Computed values

* Mg2La3Ag (space group P4/mmm): DFT-PBEsol lowest zone-center optical phonon frequency (negative if imaginary) 57.31 cm^-1
* CoSiTa4 (space group I422): MACE-MPA-0 (machine-learned potential) lowest zone-center optical phonon frequency (negative if imaginary) 80.85 cm^-1
* Mo6W (space group I4/mmm): PET-MAD-S 1.6 (machine-learned potential) lowest zone-center optical phonon frequency (negative if imaginary) 80.55 cm^-1
* GaPdY2 (space group Fm-3m): MACE-MPA-0 (machine-learned potential) lowest zone-center optical phonon frequency (negative if imaginary) 34.72 cm^-1
* Au3CuHf2 (space group P4mm): DFT-PBEsol lowest zone-center optical phonon frequency (negative if imaginary) 55.70 cm^-1
* AuBaIn3 (space group I4mm): MACE-MPA-0 (machine-learned potential) lowest zone-center optical phonon frequency (negative if imaginary) 36.74 cm^-1
* CGaV3 (space group Cmcm): DFT-PBEsol lowest zone-center optical phonon frequency (negative if imaginary) 132.5 cm^-1
* HgSe3Zn2 (space group Cc): PET-OMat-S (machine-learned potential) lowest zone-center optical phonon frequency (negative if imaginary) 30.27 cm^-1